Simulation summary

Ag_Rh defect 2.3 Å beneath the Al/Rh-terminated (110) surface of RhAl by r2SCAN+rVV10 on rescaled rev-vdW-DF2 geometries (remark: the same calculation in rev-vdW-DF2 missed its lab check on pure metals) → substitution energy of Ag for Rh relative to bulk Ag and bulk Rh 2.18 eV, solute segregation energy (zero at the corresponding site 4.3 Å deep, negative where this site is more stable) -0.55 eV
Mo(111) with one Mo atom 0.7 Å below the surface replaced by Zn by BEEF-vdW on rescaled rev-vdW-DF2 geometries (remark: the same calculation in rev-vdW-DF2 missed its lab check on pure metals) → substitution energy of Zn for Mo relative to bulk Zn and bulk Mo -0.10 eV, solute segregation energy (zero at the corresponding site 5.2 Å deep, negative where this site is more stable) -1.03 eV
Ni_Mo in Mo3Si(110) (Si-terminated, site depth 2.4 Å) by RPBE on rescaled rev-vdW-DF2 geometries (remark: the same calculation in rev-vdW-DF2 missed its lab check on pure metals) → ΔE_subst with ferromagnetic Ni(s) as source and Mo(s) as sink 0.65 eV, solute segregation energy (zero at the corresponding site 4.1 Å deep, negative where this site is more stable) -0.43 eV
Zr in place of one Ni atom 2.1 Å below the Al/Ni-terminated NiAl(110) surface by rev-vdW-DF2 (remark: this method missed its lab check on pure metals) → energy to replace one nickel atom with zirconium, using solid zirconium and ferromagnetic solid nickel as reservoirs 1.93 eV, solute segregation energy (zero at the corresponding site 4.2 Å deep, negative where this site is more stable) -0.56 eV